## clean Cu(111), HfCl4 adsorbed on a full inhibitor layer of methanesulfonic acid (bound by MeSO3H → CH3SO3* + ½ H2; 5.4 per nm²), at a gas pressure of 10 Pa, in a 1.48 nm² simulation cell
transition-state theory on r2SCAN+rVV10 results
remark: not checked against measurements; the reference layer relaxed to a lower form; with estimated vibrations
log10 of the equilibrium fractional coverage of the molecular (non-dissociated) precursor state at 250 °C, ignoring its reactions: -3.1

## O-covered TiN(111) (1 ML O in the sites the next N layer would occupy), 1/3 of the O carrying H, dicarbonyl(cyclopentadienyl)cobalt adsorbed, 0.93 nm² surface unit cell
transition-state theory on rev-vdW-DF2//r2SCAN+rVV10 results
remark: not checked against measurements
Arrhenius parameter E_a of molecular desorption at 250 °C: 0.72 eV
base-10 logarithm of the rate constant for desorption of the intact molecule in s⁻¹ at 150 °C: 9.1
base-10 logarithm of the rate constant for desorption of the intact molecule in s⁻¹ at 250 °C: 10.7
base-10 logarithm of the rate constant for desorption of the intact molecule in s⁻¹ at 350 °C: 11.8
base-10 logarithm of the rate constant for desorption of the intact molecule in s⁻¹ at 450 °C: 12.6